Simulation summary

La2 Li1 Mg4 Pt1 (space group Pm) | DFT-PBEsol | volume 23.8 Å³/atom